Simulation summary

potassium cuprate(III) in Cmcm, temperature: 300 by DFT-r2SCAN => largest principal value of the r2SCAN BTE lattice thermal conductivity tensor at 300 K 13.51 W/m-K, smallest principal value of the lattice thermal conductivity tensor at 300 K calculated with the r²SCAN functional 1.93 W/m-K, maximum-to-minimum directional phonon thermal conductivity ratio at 300 K from the r²SCAN functional 7.0, mean κ_lat at 300 K with no phonon–isotope scattering (r2SCAN phonon BTE) 6.35 W/m-K, average frequency-normalised phonon broadening at 300 K at the r2SCAN level 2.6 %, ratio of coherence conductivity κc to total lattice thermal conductivity κL at 300 K (BTE with the r2SCAN functional) 4 %
BaZn8S9 in P-4m2, temperature: 300 by DFT-r2SCAN => largest principal value of the r2SCAN BTE lattice thermal conductivity tensor at 300 K 7.85 W/m-K, mean κ_lat at 300 K with no phonon–isotope scattering (r2SCAN phonon BTE) 7.10 W/m-K, four-phonon contribution to the total scattering rate of heat-carrying phonons at 300 K (BTE, r2SCAN) 9 %, MFP below which phonons contribute 50% of κ_lat at 300 K (r²SCAN, BTE) 64.2 nm
molybdenum dinitride in P63/mmc, temperature: 300 by DFT-r2SCAN => largest principal value of the r2SCAN BTE lattice thermal conductivity tensor at 300 K 137.94 W/m-K, mean κ_lat at 300 K with no phonon–isotope scattering (r2SCAN phonon BTE) 178.04 W/m-K, four-phonon contribution to the total scattering rate of heat-carrying phonons at 300 K (BTE, r2SCAN) 1 %, MFP below which phonons contribute 50% of κ_lat at 300 K (r²SCAN, BTE) 204.4 nm
Be3Al3C3N in R3m, temperature: 300 by DFT-r2SCAN => largest principal value of the r2SCAN BTE lattice thermal conductivity tensor at 300 K 25.19 W/m-K, smallest principal value of the lattice thermal conductivity tensor at 300 K calculated with the r²SCAN functional 24.98 W/m-K, maximum-to-minimum directional phonon thermal conductivity ratio at 300 K from the r²SCAN functional 1.0, mean κ_lat at 300 K with no phonon–isotope scattering (r2SCAN phonon BTE) 25.06 W/m-K, average frequency-normalised phonon broadening at 300 K at the r2SCAN level 1.1 %, ratio of coherence conductivity κc to total lattice thermal conductivity κL at 300 K (BTE with the r2SCAN functional) 2 %
PbBeB2O5 in P21/c, temperature: 300 by DFT-r2SCAN => largest principal value of the r2SCAN BTE lattice thermal conductivity tensor at 300 K 3.68 W/m-K, mean κ_lat at 300 K with no phonon–isotope scattering (r2SCAN phonon BTE) 2.85 W/m-K, four-phonon contribution to the total scattering rate of heat-carrying phonons at 300 K (BTE, r2SCAN) 8 %, MFP below which phonons contribute 50% of κ_lat at 300 K (r²SCAN, BTE) 4.6 nm
Sr3OI3Br in P-1, temperature: 300 by r2SCAN+rVV10 => largest principal value of the r2SCAN BTE lattice thermal conductivity tensor at 300 K 0.62 W/m-K, mean κ_lat at 300 K with no phonon–isotope scattering (r2SCAN phonon BTE) 0.52 W/m-K, four-phonon contribution to the total scattering rate of heat-carrying phonons at 300 K (BTE, r2SCAN) 11 %, MFP below which phonons contribute 50% of κ_lat at 300 K (r²SCAN, BTE) 8.1 nm
sodium zinc orthosilicate in Pc, temperature: 300 by DFT-r2SCAN => largest principal value of the r2SCAN BTE lattice thermal conductivity tensor at 300 K 6.78 W/m-K, mean κ_lat at 300 K with no phonon–isotope scattering (r2SCAN phonon BTE) 5.33 W/m-K, four-phonon contribution to the total scattering rate of heat-carrying phonons at 300 K (BTE, r2SCAN) 13 %, MFP below which phonons contribute 50% of κ_lat at 300 K (r²SCAN, BTE) 54.2 nm
Cs3AgSi4 in Pmmn, temperature: 300 by DFT-r2SCAN => largest principal value of the r2SCAN BTE lattice thermal conductivity tensor at 300 K 0.81 W/m-K, lattice thermal conductivity along the least conductive direction at 300 K (BTE, r2SCAN) 0.36 W/m-K, ratio of κL in the most conductive direction to that in the least conductive at 300 K (Boltzmann transport, r²SCAN) 2.27, mean κ_lat at 300 K with no phonon–isotope scattering (r2SCAN phonon BTE) 0.55 W/m-K, average frequency-normalised phonon broadening at 300 K at the r2SCAN level 5.2 %, relative coherence contribution to the lattice thermal conductivity at 300 K (r2SCAN) 15 %
KSb(BO3)2 in R-3, temperature: 300 by DFT-r2SCAN => largest principal value of the r2SCAN BTE lattice thermal conductivity tensor at 300 K 10.09 W/m-K, smallest principal value of the lattice thermal conductivity tensor at 300 K calculated with the r²SCAN functional 1.82 W/m-K, maximum-to-minimum directional phonon thermal conductivity ratio at 300 K from the r²SCAN functional 5.5, mean κ_lat at 300 K with no phonon–isotope scattering (r2SCAN phonon BTE) 7.43 W/m-K, mean ratio of phonon line width to phonon frequency at 300 K (DFT-BTE, r2SCAN) 1.4 %, ratio of coherence conductivity κc to total lattice thermal conductivity κL at 300 K (BTE with the r2SCAN functional) 3 %
LiReN2 in P63/mmc, temperature: 300 by DFT-r2SCAN => largest principal value of the r2SCAN BTE lattice thermal conductivity tensor at 300 K 76.46 W/m-K, smallest principal value of the lattice thermal conductivity tensor at 300 K calculated with the r²SCAN functional 11.96 W/m-K, maximum-to-minimum directional phonon thermal conductivity ratio at 300 K from the r²SCAN functional 6.4, mean κ_lat at 300 K with no phonon–isotope scattering (r2SCAN phonon BTE) 57.30 W/m-K, average frequency-normalised phonon broadening at 300 K at the r2SCAN level 1.2 %, four-phonon contribution to the total scattering rate of heat-carrying phonons at 300 K (BTE, r2SCAN) 7 %
hexagonal HoInO3 by DFT-r2SCAN => largest principal value of the r2SCAN BTE lattice thermal conductivity tensor at 300 K 12.10 W/m-K, MFP below which phonons contribute 50% of κ_lat at 300 K (r²SCAN, BTE) 134.2 nm, mean κ_lat at 300 K with no phonon–isotope scattering (r2SCAN phonon BTE) 11.24 W/m-K, four-phonon contribution to the total scattering rate of heat-carrying phonons at 300 K (BTE, r2SCAN) 4 %
lithium platinate in C2/m, temperature: 300, grain: 20 by DFT-r2SCAN => largest principal value of the r2SCAN BTE lattice thermal conductivity tensor at 300 K 4.81 W/m-K, mean κ_lat at 300 K with no phonon–isotope scattering (r2SCAN phonon BTE) 4.19 W/m-K, four-phonon contribution to the total scattering rate of heat-carrying phonons at 300 K (BTE, r2SCAN) 20 %, MFP below which phonons contribute 50% of κ_lat at 300 K (r²SCAN, BTE) 18.5 nm